HSE06 ΔSCF on r2SCAN geometries run on amorphous InGaZnO4 (a-InGaZnO4), Ga atom (with a share of the trapped electrons; neighbours O at 1.85, 1.86 and 1.93 Å; nearest metal In at 2.73 Å; 1.71 Å from the defect) at an O vacancy (charge 0; the missing O was bonded to 2 In and 1 Ga; nearest metals In at 1.4 Å, Ga at 1.7 Å, In at 2.2 Å, Ga at 3.7 Å and Ga at 3.7 Å) (remark: not checked against measurements; a learned potential made the glass) finished: Ga 2p BE shift vs. mean Ga BE of the defect-free film = -0.04 eV
PBEsol ΔSCF on HSE06 geometries run on Al2O3 on Al0.25Ga0.75N(0001), Ga atom (bonded to 2 N at 2.00 to 2.01 Å and 1 Al at 2.77 Å; 2.3 Å from the defect's centre; 0.5 Å into the Al0.25Ga0.75N from the interface at the Ga face (0001) of Al0.25Ga0.75N) at an N vacancy (charge +1; 1.5 Å into the Al0.25Ga0.75N from the interface at the Ga face (0001) of Al0.25Ga0.75N) in a stack (remark: atoms' shifts narrowly missed their lab check; one small model of the interface; the glass has partly ordered; includes a wider rearrangement of the stack; atoms move off their sites) finished: Ga 2p binding energy shift with respect to the same atom without the defect = -0.24 eV, initial-state part of the defect-induced Ga 2p BE shift (same atom, with vs. without the defect) = 0.13 eV, ΔE_B^final(Ga 2p), screening term only, vs. the same atom without the defect = -0.37 eV